DFT results

SiGe (space group Imm2, orthorhombic), Sn$_{\mathrm{Ge}}$ (next to 4 Si), 1 in every 16 substituted by DFT (r2SCAN) → substitution energy E$_{sub}$ 0.51 eV
defect chalcopyrite zinc aluminum telluride, Pb$_{\mathrm{Al}}$ (site 2 of 2), 1 in every 10 substituted by PET-OMat-S+D3(BJ) (machine-learned potential) → substitution energy E$_{sub}$ 1.25 eV
Y3Ru3Ga8 (space group C2/m), Cu substituting for Ru (4-fold site), 1 in 6 by hybrid DFT (HSE06) → substitution energy E$_{sub}$ 0.48 eV
Sc2Zr3Zn2 (space group R3m), Au substituting for Zn (next to 4 Sc, 3 Zn and 4 Zr), 1 in 8 by optB88-vdW (remark: doubtful: it includes the strain energy of another functional's geometry) → substitution energy E$_{sub}$ -0.84 eV